First-principles data

We ran MS-PBEl on GaNi3Ir4 [I4/mmm] and found that its electronic density of states near the Fermi level (within about 0.2 eV) is 1.067 states/eV per atom.
When NiCdC2O6 [R-3] is calculated with HISS, the total magnetic moment per atom is 0.20 μ_B/atom.
We ran r2SCAN meta-GGA on Ag2GeSTe2 [Cmc21] and found that its E_form is -0.13 eV per atom.
When Al2InAs2Sb [Cm] is calculated with HSE06 hybrid DFT, the lowest zone-center optical phonon frequency (negative if imaginary) is 64.89 cm^-1.
When Au6TaSb [P4/mmm] is calculated with HSE12s, the bulk modulus is 130 GPa.
When NiPt2Ti3Si3 [Imm2] is calculated with r2SCAN meta-GGA, the a-axis lattice constant is 4.071 Å, the b is 12.21 Å, the unit cell dimension c is 5.790 Å, the mass density is 7.806 g/cm^3 and the average nearest-neighbor distance is 2.449 Å.
When PbFBr [Cmcm] (relaxed from Cmcm) is calculated with rVV10, the G_Hill is 9.40 GPa, the Young's modulus (Voigt–Reuss–Hill average) is 24.80 GPa, the ν (Hill average) is 0.319, the isotropic aggregate VP is 2.382 km s⁻¹ and the transverse elastic wave velocity in the polycrystal is 1.229 km s⁻¹.
When Ti2PbSr3O9 [P-3m1] (in the unit cell of Sr3PbSn2O9) is calculated with DFT (PBEsol), the median optical transition energy E_med is 5.346 eV.
We ran DFT (PBEsol) on SiSn [P-3m1] (+1% [11-20] uniaxial strain) and found that its E_strained − E_unstrained is 0.833 meV atom⁻¹ and its σ_uniaxial (tensile > 0) is 0.992 GPa.
We ran RPA@r2SCAN on beta-O [R-3m] (remark: doubtful: the result may have an error that comes from the set-up or the analysis) and found that its energy difference ΔE with respect to the C2/m phase is -33.47 meV atom⁻¹.
When Ta2MnPd9 [P4/mmm] is calculated with PET-OMat-S (machine-learned potential), the G_Hill is 78.33 GPa, the Young's modulus (Voigt–Reuss–Hill average) is 204.6 GPa, the c11 is 260.8 GPa, the c12 is 136.6 GPa, the c13 is 136.7 GPa and the c33 is 239.0 GPa.
When AlIn6Sb3As4 [R3m] is calculated with DFT (PBEsol), the E_form is -0.04 eV per atom.
When ZnCoSc [Imma] (biaxially strained by +2% in the (100) plane) is calculated with r2SCAN meta-GGA, the calculated electronic band gap is 0.00 eV.
We ran DFT (PBEsol) on In4Co6AgAu [P3m1] and found that its E_form is 0.23 eV per atom.
We ran HSE06 hybrid DFT on AuFe2Nb3 [P4/mmm] and found that its total magnetic moment per atom is 0.78 μ_B/atom.
We ran r2SCAN meta-GGA on Cu3AlTi [R3m] (R3m-ordered, unlike-pair fraction 50%) (remark: doubtful: a label or description may not fit the structure that was computed) and found that its energy relative to the R3m ordering with 57% unlike pairs is 6.192 meV atom⁻¹.